compound; case; method; remark; solute trapping energy at the most stable trap site relative to an interstitial site in bulk W, negative if trapped [eV]
H at the bcc W Σ5 (210)[001] symmetric tilt GB; solute concentration at the boundary of 1 atom/0.90 nm²; RPBE; the same calculation in r2SCAN missed its lab check; -0.97